Simulation summary

* manganese mercury telluride Mn3HgTe4 (space group P1), +1.5% strain applied along the [010] axis: PET-OMat-S (machine-learned potential) highest phonon frequency at q = 0 for the cell used in the calculation 179.4 cm⁻¹
* AlRhF6 (space group R-3): r²SCAN highest phonon frequency at q = 0 for the cell used in the calculation 658.1 cm⁻¹, mixing energy relative to RhF3 and AlF3 in the R-3c structure 39.44 meV atom⁻¹
* YCuO2 (space group C2/m): PBEsol highest phonon frequency at q = 0 for the cell used in the calculation 675.4 cm⁻¹
* strontium calcium cadmium iodide SrCaCdI6 (space group P312): HSE06+D3 highest phonon frequency at q = 0 for the cell used in the calculation 175.5 cm⁻¹, mixing energy relative to Ca2CdI6 and Sr2CdI6 in the P-31m structure 1.446 meV atom⁻¹
* rubidium potassium sodium fluoride RbKNaF3 (space group Imm2): r²SCAN highest phonon frequency at q = 0 for the cell used in the calculation 344.6 cm⁻¹
* chalcopyrite zinc tin diarsenide: LDA highest phonon frequency at q = 0 for the cell used in the calculation 251.6 cm⁻¹
* chromium hafnium arsenide CrHfAs2 (space group P-3m1), (0001) plane strained biaxially by -1%: PET-OMat-S (machine-learned potential) highest phonon frequency at q = 0 for the cell used in the calculation 237.1 cm⁻¹, elastic strain energy 1.878 meV atom⁻¹, average of the two in-plane principal stresses (tension taken as positive) -1.393 GPa
* SrCaMgTeO6 (space group Cm): r2SCAN+D3(BJ)-ATM highest phonon frequency at q = 0 for the cell used in the calculation 773.4 cm⁻¹
* BeZnI2Br2 (space group C2): r2SCAN+D3(BJ) highest phonon frequency at q = 0 for the cell used in the calculation 481.6 cm⁻¹, mixing energy relative to BeZnI4 and BeZnBr4 in the I222 structure 3.451 meV atom⁻¹
* manganese aluminum telluride MnAl2Te4 (space group I-42m), [001], [110] shear strain component = +2.25%: HSE06 highest phonon frequency at q = 0 for the cell used in the calculation 372.4 cm⁻¹, maximum local spin moment 4.609 μ_B, elastic strain energy 0.885 meV atom⁻¹, shear component of the stress tensor 0.393 GPa
* Nb2CrCN2 (space group Pm): PET-OMat-S (machine-learned potential) highest phonon frequency at q = 0 for the cell used in the calculation 690.8 cm⁻¹
* ordered Ta0.5Nb0.5OI2 (space group Cm): r2SCAN+D3(BJ) highest phonon frequency at q = 0 for the cell used in the calculation 390.4 cm⁻¹